First-principles data

Zr2ZnAl (I4/mmm) | r2SCAN meta-GGA | absorption cross section per particle volume (C_abs/V) for a small sphere immersed in water, 400 to 700 nm: 15 μm²/μm³ | absorption cross section per particle volume (C_abs/V) for a small sphere immersed in water, 700 to 1350 nm: 6.2 μm²/μm³